Computed values

the aqueous cleavage of the Si-N bond of SiF3-NH2 (a cluster model of silicon nitride) by acid hydrolysis with H3O⁺, 3 further explicit waters, etchant at 1 mol/L, an alternative to the lowest path found, associative path
functional: ωB97M-V/SMD//B3LYP-D4
remark: this method missed its lab check; rough, as a constrained structure stands in for a saddle; a structure keeps a stray imaginary mode; probably too high, as the hydronium must stay beside the bond; ωB97M-V's Si-N barriers are far below those from measured etch rates
Gibbs free energy of activation ΔG‡ at 25 °C for the greatest climb from the reactants or any previously reached minimum: 59.8 kJ mol⁻¹